| Compound | Space group | Case | Functional | Remark | Result | observed |
|---|---|---|---|---|---|---|
| rock-salt LiCl | Fm-3m | (110) surface, 10.7 Å film | HSE06@PBE | - | theoretical smallest direct gap 6.380 eV | bulk LiCl (NaCl structure, Fm-3m): band gap 9.4 eV |
| GeSb2Se4 | - | Cl substituting for Se (next to 3 Ge) in a sheet, 1 in 16 | DFT-PBEsol | - | theoretical widest gap near the Fermi level 0.201 eV; theoretical gap between filled and empty levels 0.000 eV | - |
| SnPbSTe | R3m | bismuth on the tellurium site, substitution level 1/7 | DFT-PBE | doubtful | substitution energy 1.21 eV | - |
| GaCa$_4$LiAs$_4$ | Cm | - | PBE+D3(BJ) | - | theoretical smallest direct gap 0.239 eV | - |
| InSc$_5$N$_6$ | Cmmm | neutral missing nitrogen atom (site 4 of 4), 24-atom supercell, referenced to the pure elements | DFT-PBE | - | formation energy 1.77 eV | - |
| PtPd3Ni2Si3 | Amm2 | - | DFT (LDA) | doubtful: it includes the strain energy of another functional's geometry | formation energy -0.72 eV/atom | - |
| NiCo$_2$Fe$_3$ | P$\bar{3}$m1 | - | MEAM (force field) | without LO-TO splitting | highest zone-center phonon 295 cm-1 | - |
| ordered GaSe$_{0.5}$S$_{0.5}$ | P$\bar{6}$m2 | neutral missing selenium atom, 32-atom supercell | HSE06@PBE | - | theoretical widest gap near the Fermi level 0.924 eV; theoretical gap between filled and empty levels 0.924 eV | - |
| Zn$_2$MgO$_3$ | P3m1 | yttrium on the magnesium site (site 1 of 2), substitution level 1/6 | MACE-MPA-0+D3(BJ) (machine-learned potential) | - | substitution energy -0.34 eV | - |
| PdNiGe2 | Pmn21 | (100) surface, 5.3 Å film | DFT-PBE | - | density of states within about 0.2 eV of the Fermi level 0.448 states/eV per atom | - |
| lead titanium oxide | Pm | indium on the lead site, substitution level 1/6 | DFT (LDA) | doubtful | net spin moment of the cell 0.999 μB | - |
| SnGe$_3$S$_2$Se$_2$ | Pm | - | optB88-vdW | - | theoretical smallest direct gap 1.200 eV | - |
| B3 aluminum arsenide(110) surface | - | 8.1 Å thick | HSE06@PBE | - | electron affinity 3.90 eV | AlAs (F-43m): electron affinity 3.56 eV |
| AgBaO$_2$ | Cmcm | - | DFT-PBE | - | density of states within about 0.2 eV of the Fermi level 0.168 states/eV per atom | - |
| europium(II) telluride(001) surface | Fm$\bar{3}$m | 15.9 Å thick | DFT (LDA) | doubtful | density of states within about 0.2 eV of the Fermi level 0.643 states/eV per atom; spin polarisation near the Fermi level 81.51 % | - |
| Zn$_4$CdS$_4$Se(11$\bar{2}$0) surface | R3m | 5.9 Å thick | DFT-PBEsol | - | theoretical smallest direct gap 2.419 eV | - |